When CdGePAs (space group I212121) is calculated with PET-OMAD-S (machine-learned potential), the energy of formation is -0.1 eV/atom.